First-principles data

HoPtSb (F-43m) / r²SCAN / mean on-site interatomic force constant (IFC) for Ho 159 N/m / mean on-site interatomic force constant (IFC) for Pt 113 N/m / mean on-site interatomic force constant (IFC) for Sb 137 N/m
PtSi (platinum silicide) (Cmcm, No. 63) / r²SCAN / intrinsic resistivity at 300 K 27.0 μΩ·cm [experimental value: PtSi (Pnma): resistivity 30 μΩ cm]
Ba<sub>2</sub>ZnSc(BO<sub>3</sub>)<sub>3</sub> (P-1, No. 2) / r²SCAN / average phonon frequency of the Ba atoms 102 1/cm / average phonon frequency of the Zn atoms 178 1/cm / average phonon frequency of the Sc atoms 288 1/cm / average phonon frequency of the B atoms 895 1/cm / average phonon frequency of the O atoms 474 1/cm
GaCr<sub>4</sub>Se<sub>8</sub> (gallium chromium selenide) (F-43m, No. 216), T = 600 K / r²SCAN (remark: metallic, and in good metals electrons carry most of the heat; the lattice part leaves out scattering by electrons, so may be too high) / lattice thermal conductivity (k<sub>L</sub>) 3.1 W/(m·K) / κ<sub>lat</sub> without phonon-isotope scattering 3.1 W/(m·K) / lattice thermal conductivity κ<sub>L</sub> for 100 nm grains 2.1 W/(m·K) / lattice heat diffusivity 1.7 mm²/s / isochoric volumetric heat capacity 1.88 MJ/(m³ K) / heat-capacity-weighted phonon–phonon linewidth in per cent of frequency 1.8
Zn<sub>2</sub>GeSiP<sub>4</sub> (I-4, No. 82) / r²SCAN / Fröhlich effective mass for holes 0.47 m0 / electron effective mass in the Fröhlich model 0.56 m0
LaTaO4 (Cmc21) / r²SCAN / wavenumber of the highest-lying longitudinal polar phonon 851 1/cm
CsHgBr3 (P3121), holes / r2SCAN + spin-orbit coupling / absolute Seebeck coefficient S(T = 600 K) at doping level N = 1e+18 cm⁻³ 659 uV/K / absolute Seebeck coefficient S(T = 600 K) at doping level N = 1e+19 cm⁻³ 461 uV/K / absolute Seebeck coefficient S(T = 600 K) at doping level N = 1e+20 cm⁻³ 263 uV/K / absolute Seebeck coefficient S(T = 600 K) at doping level N = 1e+21 cm⁻³ 67 uV/K
BeO (beryllium oxide) (F-43m, No. 216), p-type carriers / r2SCAN + spin-orbit coupling / absolute Seebeck coefficient S(T = 600 K) at doping level N = 1e+18 cm⁻³ 788 uV/K / absolute Seebeck coefficient S(T = 600 K) at doping level N = 1e+19 cm⁻³ 590 uV/K / absolute Seebeck coefficient S(T = 600 K) at doping level N = 1e+20 cm⁻³ 392 uV/K / absolute Seebeck coefficient S(T = 600 K) at doping level N = 1e+21 cm⁻³ 202 uV/K